Simulation summary

- the Rh adatom on Rh-terminated Pnma Rh2Si(100), ideal cut, lowest-energy termination: RPBE + transition-state theory with r2SCAN vibrations (remark: the same calculation in r2SCAN missed its lab check on pure metals' adatoms) log10 of the defect's own diffusion coefficient in cm²/s at 300 °C (along [010]) -10.4, log10 of the surface mass-transport diffusivity δD in cm³/s at 100 °C (along [010], stoichiometric crystal) -28.1, log10 of the surface mass-transport diffusivity δD in cm³/s at 300 °C (along [010], stoichiometric crystal) -21.8, log10 of the surface mass-transport diffusivity δD in cm³/s at 400 °C (along [010], stoichiometric crystal) -20.0